{"formula": "LaCu2", "sg": "P6/mmm", "xc": "PBEsol", "remark": "not checked against measurements", "areal ballistic conductance for transport normal to the (0001) plane [×10¹⁵ S/m²]": 0.514, "areal ballistic conductance for transport normal to the (10-10) plane [×10¹⁵ S/m²]": 0.717, "areal ballistic conductance for transport normal to the (11-20) plane [×10¹⁵ S/m²]": 0.743, "areal ballistic conductance for transport normal to the (10-11) plane [×10¹⁵ S/m²]": 0.663, "average Sharvin conductance per unit area over all plane orientations [×10¹⁵ S/m²]": 0.682}
{"formula": "bare C54-TiSi2(001)", "case": "reaction MoO2Cl2 → MoOCl2* + O* at a full inhibitor layer of pyridine (bound by pyridine → C5H4N* + H*; 3.8 per nm²), 1.57 nm² cell, gas at 10 Pa", "xc": "transition-state theory on optB88-vdW//r2SCAN+rVV10", "remark": "not checked against measurements; a lower path may exist; from a constrained structure, not a true saddle; the adsorbed precursor is ionized, so this holds only at about one per cell; the product can fall back, so it assumes a further step that takes 1 s; the rate leaves out the wait in a deeper state, so may be far too fast; the slab has a lower form; the top may be a constrained point on the way into the layer; with estimated vibrations", "log10 of net reaction events per site per second at 250 °C, disregarding competing reactions": 3.9, "log10 of net reaction events per site per second at 400 °C, disregarding competing reactions": 0.2, "log10 of net reaction events per site per second at 550 °C, disregarding competing reactions": -2.4}
{"formula": "gaseous ScI", "case": "name: scandium monoiodide", "xc": "ωB97M-V//ωB97X-D3(BJ)", "remark": "a ground state's spin is unsure", "Sc(4s) character of the hole left by vertical ionisation [%]": 78, "Sc(3d) character of the hole left by vertical ionisation [%]": 7, "proportion of the orbital vacated on vertical ionisation lying outside the occupied shells of the free atoms [%]": 10, "root-mean-square (RMS) radius of the orbital from which the electron is removed in vertical ionization [angstrom]": 2.1}
{"formula": "Al2Ti", "sg": "Cmmm", "case": "off-stoichiometric with 0.2 at% extra Al, axes chosen so that a < b", "xc": "RPBE + transition-state theory with r2SCAN vibrations", "remark": "the same calculation in r2SCAN missed its lab check on diffusion in compounds; a lower path may exist", "Arrhenius activation energy of the a-axis net-transport diffusion coefficient (not the tracer one) of Ti at 300 °C [eV]": 2.61, "base-10 logarithm of the net-transport diffusion coefficient of titanium along [100], as distinct from its tracer value, in cm²/s at 100 °C": -38.3, "base-10 logarithm of the net-transport diffusion coefficient of titanium along [100], as distinct from its tracer value, in cm²/s at 300 °C": -26.2, "base-10 logarithm of the net-transport diffusion coefficient of titanium along [100], as distinct from its tracer value, in cm²/s at 400 °C": -22.8}
{"formula": "conversion of [NbO(OH)3(H2O)2] to [NbO(H3SiO4)(OH)2(H2O)2] in water with uptake of H4SiO4 and release of H2O", "case": "ligand, in any protonation state: silicate", "xc": "ωB97M-V/C-PCM//B3LYP-D4 with no outer waters", "remark": "not checked against measurements, and ωB97M-V/SMD's mean absolute error on binding constants is 8.1 log units", "log10(Keq) at T = 25 °C": 4.4}
{"formula": "Si(100)-(2×1):Br with one Br on each dimer atom", "case": "etch step (*Si)2(*SiBr)SiBr + HBr(g) → (*Si)(*SiBr)SiBr2 + *SiH (HBr breaking the Si-Si back bond), surface unit cell of 1.18 nm²", "xc": "r2SCAN+rVV10", "remark": "other bonds change too", "zero-point vibrational energy correction to the barrier from the adsorbed state [eV]": -0.02, "ZPE(TS) − ZPE(separated reactants) [eV]": 0.00}
{"formula": "amorphous indium-zinc oxide (1:3 In:Zn)", "case": "O atom (bonded to 2 In and 2 Zn; 3.28 Å from the defect) at an O vacancy (charge 0; the missing O was bonded to 1 In and 3 Zn; nearest metals Zn at 1.7 Å, Zn at 1.9 Å, In at 2.2 Å, Zn at 2.4 Å and Zn at 3.1 Å)", "xc": "HSE06 on r2SCAN geometries", "remark": "such values missed their lab check; a learned potential made the glass; it may ionize in a larger cell", "oxygen-17 quadrupolar coupling C_Q [MHz]": 2.41}
{"formula": "freestanding (100)-oriented HfO2 thin film 6 cation layers thick, cut from the ferroelectric orthorhombic Pca2_1 phase", "case": "polar axis [001], 1 added O (peroxo) per side per 25 Å² cell", "xc": "HSE06 on r2SCAN+rVV10 geometries", "remark": "not checked against measurements; the k-mesh can miss a band edge", "ionisation energy (mean of both faces) [eV]": 8.32, "EA (average of both surfaces) [eV]": 2.45, "calculated energy gap (counting any surface states) [eV]": 5.87}
{"formula": "interstitial H at the Σ5 (310)[001] symmetric tilt grain boundary in L12 Al3Sc", "case": "0.95 solute atoms per nm²", "xc": "r2SCAN", "remark": "not checked against measurements", "lowest segregation energy relative to the same kind of site in bulk Al3Sc (negative if bound) [eV]": -0.74}
{"formula": "Pca2_1 ZrO2:Ca with 3.12% Ca on the cation sublattice and 1.56% compensating plus 1.56% uncompensated V_O on the O sublattice", "case": "cell and ions relaxed to zero stress, single Zr31CaO62 SQS cell, single-domain state, 1 along the long axis, 3 along P measured from the fluorite phase", "xc": "PBEsol", "remark": "not checked against measurements", "piezoelectric charge coefficient (d33) [pm/V]": -3.0, "piezoelectric charge coefficient (d31) [pm/V]": -0.5, "piezoelectric charge coefficient (d32) [pm/V]": -3.3, "piezoelectric charge coefficient (d15) [pm/V]": -1.8, "piezoelectric charge coefficient (d24) [pm/V]": 10.4, "effective piezoelectric coefficient d33,f of a clamped film along c [pm/V]": -4.32}
{"formula": "clean W(110)", "case": "C atom (bonded to H and 2 C, and to 3 W of the surface) of intact adsorbed Ru(EtCp)2, surface coverage 0.88 nm⁻²", "xc": "r2SCAN on r2SCAN+rVV10 geometries", "remark": "partly dissociated, with a bond stretched by over 18%", "ground-state Bader charge of C [e]": -0.47, "Bader charge on core-ionised C, counting the hole's positive charge [e]": -1.19, "increase in the adsorbate's Bader electron population with the core hole (an overestimate of the charge transfer)": 0.79}
{"formula": "gas-phase ion-pair formation e⁻ + Zr(OiPr)2 → Zr(OiPr)⁺ + OiPr⁻ + e⁻", "xc": "r2SCAN-D4//ωB97X-D3(BJ)", "remark": "not checked against measurements; a ground state's spin is unsure", "thermochemical reaction threshold ΔE(0 K) [eV]": 8.89}
{"formula": "dissociation step *Ir(CH2CHCH2)(CH2CCH2) → *Ir(CH2CHCH2) + *CH2CCH2 on the (211) facet of Ir", "xc": "RPBE//rev-vdW-DF2", "remark": "this method puts whole depositions too far uphill", "energy change of the surface reaction, each species adsorbed on its own [eV]": -0.39}
{"formula": "gaseous Ni(CO)3(PH3)⁻", "case": "doublet, in loosely held pieces, anion of: tricarbonyl(phosphine)nickel", "xc": "ωB97X-D3(BJ)", "charge on the Ni atom from Hirshfeld population analysis (HPA) [e]": -0.20, "Hirshfeld atomic spin population of nickel": 0.10}
{"formula": "reaction Ru(cyclo[C(CH(CH2)(CH3))CHCHC(CH3)CHCH])(chd)* → Ru(chd)* + cyclo[C(CH(CH2)(CH3))CHCHC(CH3)CHCH]* on Ru(10-15)", "case": "chd: 1,3-cyclohexadiene", "xc": "optB88-vdW//rev-vdW-DF2", "remark": "this method puts whole depositions too far uphill", "energy change of the surface reaction, each species adsorbed on its own [eV]": -1.10}
{"formula": "interstitial In atom in sp²-bonded a-BN", "case": "charge state +3, ground-state site in each structural model, averaged over models", "xc": "r2SCAN", "remark": "this method missed its lab check; the glass is a bond-switching model; charge or spin leaves the guest in some cells; an electronic state is unsure", "shortest interatomic distance from In [angstrom]": 2.29}